First-principles data

GaAl3P4 (P-43m, No. 215) by r2SCAN → electronic permittivity by r2SCAN 7.83